DFT results

Compound  Space group  System  Method  Result
Zr2MoO6  P-1  temperature: 300  Boltzmann equation in the hybrid HSE06  mean width of the phonons, as a share of their frequency, at 300 K by the Boltzmann equation in HSE06 1.49 %; share of the lattice thermal conductivity that is tunnelling between modes at 300 K by the Boltzmann equation in HSE06 2.54 %
LuAl3C3  Pbca  temperature: 300  Boltzmann equation in the hybrid HSE06  mean width of the phonons, as a share of their frequency, at 300 K by the Boltzmann equation in HSE06 3.72 %; share of the lattice thermal conductivity that is tunnelling between modes at 300 K by the Boltzmann equation in HSE06 10.58 %
Y2HfO5  Pnma  -  Boltzmann equation in the hybrid HSE06  mean width of the phonons, as a share of their frequency, at 300 K by the Boltzmann equation in HSE06 9.21 %
BaSrCoN2  C2/m  temperature: 300  Boltzmann equation in the hybrid HSE06  mean width of the phonons, as a share of their frequency, at 300 K by the Boltzmann equation in HSE06 3.43 %; share of the lattice thermal conductivity that is tunnelling between modes at 300 K by the Boltzmann equation in HSE06 6.08 %
Mg3Cr2O7  Cmc21  temperature: 300  Boltzmann equation in the hybrid HSE06  mean width of the phonons, as a share of their frequency, at 300 K by the Boltzmann equation in HSE06 2.58 %; share of the lattice thermal conductivity that is tunnelling between modes at 300 K by the Boltzmann equation in HSE06 21.65 %
BaSn2P2  R-3m  temperature: 300  Boltzmann equation in the hybrid HSE06+D3  mean width of the phonons, as a share of their frequency, at 300 K by the Boltzmann equation in HSE06 0.59 %; share of the lattice thermal conductivity that is tunnelling between modes at 300 K by the Boltzmann equation in HSE06 1.18 %
K4MnBr6  R-3c  temperature: 300  Boltzmann equation in the hybrid HSE06  mean width of the phonons, as a share of their frequency, at 300 K by the Boltzmann equation in HSE06 12.60 %
Zn3Mo2O9  P21/m  temperature: 300  Boltzmann equation in the hybrid HSE06  mean width of the phonons, as a share of their frequency, at 300 K by the Boltzmann equation in HSE06 13.98 %